crystal	symmetry	case	method	result
fluorine (F)	Cmce, orthorhombic	-	HSE06+D3	longest F bond length in the first coordination shell 1.389 Å
C$_{4}$Br$_{2}$F$_{6}$Te	C2/c, monoclinic	at a pressure of 1.5 GPa	HSE06+D3	longest F bond length in the first coordination shell 1.336 Å; ΔV/V -13.13 %
Nb$_{2}$SbO$_{7}$F	Cmmm, orthorhombic	(001) biaxial strain, ε = +1.5%	HSE06	longest F bond length in the first coordination shell 2.139 Å; relative change in the (001) interplanar spacing -0.230 %
CCl$_{2}$F$_{3}$I	Cmce, orthorhombic	+1.2% [001] uniaxial strain	r2SCAN+D3(BJ)	longest F bond length in the first coordination shell 1.316 Å; average Poisson strain -0.337 %
RbPaF$_{6}$	Cmme, orthorhombic	at a pressure of 5 GPa	r2SCAN+D3(BJ)	longest F bond length in the first coordination shell 2.618 Å; ΔV/V -19.04 %
AsOF	Cc, monoclinic	at a pressure of 4 GPa	HSE06+D3	longest F bond length in the first coordination shell 1.791 Å; ΔV/V -18.45 %
cadmium fluoride (CdF$_{2}$)	Pnma, orthorhombic	(010) biaxial strain, ε = +2%	HSE06	longest F bond length in the first coordination shell 2.347 Å; relative change in the (010) interplanar spacing -1.611 %
MgVF$_{6}$	C2/m, monoclinic	(100) biaxial strain, ε = +2%	r²SCAN	longest F bond length in the first coordination shell 1.984 Å; relative change in the (100) interplanar spacing -0.389 %
NiOF$_{3}$	C2/m, monoclinic	-0.8% [010] uniaxial strain	r2SCAN+rVV10	longest F bond length in the first coordination shell 2.027 Å; average Poisson strain 0.267 %
ZnAs$_{2}$F$_{12}$	P$\bar{1}$, triclinic	at a pressure of 4.5 GPa	r2SCAN+D3(BJ)	longest F bond length in the first coordination shell 2.010 Å; ΔV/V -9.672 %
germanium tetrafluoride (GeF$_{4}$)	C2/c, monoclinic	(010) biaxial strain, ε = +1%	HSE06+D3	longest F bond length in the first coordination shell 1.690 Å; relative change in the (010) interplanar spacing -0.643 %
Ag$_{3}$AlF$_{8}$	C222, orthorhombic	-2% [100] uniaxial strain	r²SCAN	longest F bond length in the first coordination shell 2.099 Å; average Poisson strain 0.615 %
C$_{6}$FI$_{2}$N$_{3}$O$_{6}$	C2, monoclinic	-2% [001] uniaxial strain	HSE06+D3	longest F bond length in the first coordination shell 1.316 Å; average Poisson strain 0.919 %
CuAgBiF$_{8}$	Cm, monoclinic	-1.5% [100] uniaxial strain	r²SCAN	longest F bond length in the first coordination shell 2.288 Å
C$_{17}$H$_{10}$FN$_{3}$O$_{2}$	P$\bar{1}$, triclinic	at a pressure of 4.5 GPa	rVV10	longest F bond length in the first coordination shell 1.376 Å; ΔV/V -15.32 %
C$_{7}$H$_{5}$F$_{2}$NO	P2$_{1}$, monoclinic	at a pressure of 4 GPa	r2SCAN+D3(BJ)	longest F bond length in the first coordination shell 1.343 Å; ΔV/V -15.52 %